First-principles data

* MgZr2O5 (100) (No. 63), MgZr2O5 termination above MgZr2O5: r2SCAN meta-GGA energy of occupied surface states above the valence band maximum 0.52 eV, half the trace of the surface stress tensor (tensile positive) 1.3 N/m
* ordered ZnSnSb1.5P0.5 (001) (No. 5), half a plane of Sb termination above Zn, from the bulk band edges: HSE06 hybrid DFT EA 3.79 eV
* rutile GeO2 (P42/mnm), vacancy of Ge next to a vacancy of O: HSE06 hybrid DFT (remark: v_Ge–v_O can rearrange into a lower defect; v_Ge(-4) may not be converged; v_Ge can rearrange into a lower defect) binding energy (isolated defects minus complex) for n-type limit, E_F = E_c 2.31 eV
* In4GeS4 (100) (No. 205), S termination above 2 In: r2SCAN meta-GGA energy of occupied surface states above the valence band maximum 0.22 eV, half the trace of the surface stress tensor (tensile positive) -0.1 N/m